{"formula": "AgIr", "sg": "P4/mmm", "case": "(3,3) superlattice", "xc": "PBE", "resistivity times mean free path, ρλ (along c) [10⁻¹⁶ Ω m²]": 14.66}
{"formula": "Ru (ruthenium metal)", "xc": "PBEsol", "resistivity times mean free path, ρλ (along c) [10⁻¹⁶ Ω m²]": 3.781}
{"formula": "CuPd", "sg": "P4/nmm", "case": "(2,2) superlattice", "xc": "PBE", "resistivity times mean free path, ρλ (along c) [10⁻¹⁶ Ω m²]": 11.88}
{"formula": "hcp cobalt", "xc": "PBEsol", "resistivity times mean free path, ρλ (along c) [10⁻¹⁶ Ω m²]": 4.703}
{"formula": "AlAg", "sg": "P4/mmm", "case": "(3,3) superlattice", "xc": "PBE", "resistivity times mean free path, ρλ (along c) [10⁻¹⁶ Ω m²]": 12.99}
{"formula": "AgPb", "sg": "P4/mmm", "case": "3 + 3 superlattice", "xc": "PBEsol", "resistivity times mean free path, ρλ (along c) [10⁻¹⁶ Ω m²]": 15.85}
{"formula": "ordered Hf₀.₅Zr₀.₅", "sg": "P6̄m2", "case": "(1,1) superlattice", "xc": "LDA", "resistivity times mean free path, ρλ (along c) [10⁻¹⁶ Ω m²]": 13.74}
{"formula": "hcp titanium", "xc": "PBEsol", "resistivity times mean free path, ρλ (along c) [10⁻¹⁶ Ω m²]": 9.619}